First-principles data

r2SCAN meta-GGA predicts that Sn1 Ta3 (space group P4/mmm) has a plasma energy of 4.04 eV, a root mean square (RMS) electron velocity on the Fermi surface of 3.53 ×10⁵ m/s, a bulk resistivity × electron mean free path of 11.9 ×10⁻¹⁶ Ω m², a lowest free-carrier plasma energy of 3.73 eV, a largest principal plasma frequency of 4.60 eV and a ρ0λ along the best axis of 9.59 ×10⁻¹⁶ Ω m².

r2SCAN+rVV10 gives C12H12O6P2Pb (space group C2/c) a first-neighbor distance r(H–O) of 1.02 Å, a first-neighbor distance r(H–C) of 1.08 Å, a C–C nearest-neighbor distance of 1.39 Å, a first-neighbor distance r(P–O) of 1.51 Å and a first-neighbor distance r(Pb–O) of 2.54 Å.

r2SCAN meta-GGA predicts that Ir2 Rh1 Ta3 (space group P4/mmm) has a volume-normalised absorption cross-section of a small spherical particle in water over 400–700 nm of 9.2 μm²/μm³ and a volume-normalised absorption cross-section of a small spherical particle in water over 700–1350 nm of 7.8 μm²/μm³.

r2SCAN meta-GGA predicts that Co6 Ge4 Sc1 Si2 (space group P6/mmm) has a heat of formation of -0.30 eV atom⁻¹.

r2SCAN meta-GGA gives Au1 In1 Pt2 (space group I4/mmm) a V/N of 16.8 Å³ per atom.

r2SCAN+U predicts that NiPdIrO6 (space group P-31c) has a Ni-projected spin moment magnitude from a calculation with spin-orbit coupling of 1.63 Bohr magnetons, an Ir-projected spin moment magnitude from a calculation with spin-orbit coupling of 0.91 Bohr magnetons, an O-projected spin moment magnitude from a calculation with spin-orbit coupling of 0.17 Bohr magnetons and a total ms (with SOC) of 0.80 μB per formula unit.

r2SCAN meta-GGA predicts that Ca3ZnIn (space group Cmcm) has a volume-normalised absorption cross-section of a small spherical particle in water over 400–700 nm of 37 μm²/μm³ and a volume-normalised absorption cross-section of a small spherical particle in water over 700–1350 nm of 5.0 μm²/μm³.

r2SCAN meta-GGA gives Ir1 Ni3 (space group Imm2) a d ln M/d ln V of 1.49 and a bulk modulus of elasticity of 246 GPa.

r2SCAN meta-GGA predicts that Al3 Ga3 La2 (space group P-6m2) has a reflectivity at 450 nm of 59 %, a reflectivity at 550 nm of 63 %, a reflectivity at 633 nm of 66 % and a reflectivity at 650 nm of 66 %.

r2SCAN+rVV10 gives O2 S3 Sb4 (space group P-1) a 3p-projected electron count per S site in the occupied bands of 4.6 and a normalized first moment of the occupied S 3p projected density of states about the VBM of -3.06 eV.

r2SCAN meta-GGA predicts that Au3 Ca2 Ge1 Zn4 (space group P-4m2) has a N(EF) of 0.37 per eV per atom.

r2SCAN meta-GGA predicts that Hf3RhCu2 (space group Cmmm) has a N(EF) of 0.82 per eV per atom.

r2SCAN+rVV10 predicts that Bi1 La1 Mg1 Sn1 (space group Pmmm) has a magnitude of the Bi quadrupole coupling constant of 571 MHz and a frequency of the uppermost Bi NQR line of 92.5 MHz.

r2SCAN meta-GGA gives Ag2Au8Zn (space group C2/m) a N(EF) of 0.25 per eV per atom.

r2SCAN+rVV10 predicts that C3 N1 (space group Cmmm) has an optical dielectric constant (real part, 633 nm) of 3.3 and an optical dielectric constant (imaginary part, 633 nm) of 3.0.

r2SCAN meta-GGA predicts that Ga3 Pt5 (space group Cmmm) (remark: metallic, and in good metals electrons carry most of the heat) has a Pugh's ductility index (B/G) of 4.08, a vl of 4.12 km s⁻¹, a speed of sound (transverse waves) of 1.77 km s⁻¹, an average elastic wave velocity vm of 2.00 km s⁻¹, a characteristic Debye temperature Θ of 243 K and a κph,min of 0.71 W m⁻¹ K⁻¹.

r2SCAN+U predicts that MnSnO4 (space group I41md) has an average on-site plus induced spin moment μs per Mn of 3 Bohr magnetons.

r2SCAN meta-GGA predicts that Fe3 Ir12 Rh1 (space group P4/mmm) has a Bader volume averaged over Fe sites of 9.0 Å^3, a Bader volume averaged over Rh sites of 12.5 Å^3 and a Bader volume averaged over Ir sites of 15.2 Å^3.

r2SCAN meta-GGA predicts that Ag3 Ca4 Ga1 (space group Pmm2) has a mean Bader charge on calcium atoms of 1.34 e, a mean Bader charge on silver atoms of -1.35 e and a mean Bader charge on gallium atoms of -1.32 e.

r2SCAN+rVV10 predicts that Br1 Cl1 F1 La1 (space group R3m) has a heat of formation of -3.23 eV atom⁻¹.

HSE06 hybrid DFT gives As2 Np1 Sr1 (space group R-3m) a calculated E_gap of 0.00 eV.

r2SCAN meta-GGA predicts that Y2ScPd (space group P4/mmm) has a hyperbolic bandwidth of 0.00 eV and an avg. Im ε_inter for λ from 800 to 2500 nm of 28.

r2SCAN meta-GGA predicts that O7 Pd1 Rb4 Si2 (space group P-1) has an electron DOS mass mde of 5.7 m₀, a 300 K effective density of conduction-band states NC of 3.4e+20 per cm³, an energy separation between the two lowest conduction bands of 1.03 eV, a hole mass of 9.8 m₀, a hole DOS mass mdh of 14 m₀ and a 300 K effective density of valence-band states NV of 1.3e+21 per cm³.

r2SCAN meta-GGA gives Hf4 Pd1 (space group I4/mmm) a Bader volume averaged over Hf sites of 19.8 Å^3 and a Bader volume averaged over Pd sites of 22.2 Å^3.